CsPrZnTe3 (Cmcm) by r2SCAN+rVV10 → electron density-of-states effective mass 0.88 m_0, electron effective density of states (Nc) at 300 K 2.1e+19 cm^-3, energy separation to the next conduction band 0.20 eV, hole effective mass mp* 0.49 m_0, density-of-states mass md* for holes 0.85 m_0, Nv at 300 K 2e+19 cm^-3
Cs2SbI5 (I4mm) by r2SCAN+rVV10 → electron density-of-states effective mass 1.7 m_0, electron effective density of states (Nc) at 300 K 5.6e+19 cm^-3, energy separation to the next conduction band 0.66 eV, hole effective mass mp* 1.7 m_0, density-of-states mass md* for holes 4.2 m_0, Nv at 300 K 2.2e+20 cm^-3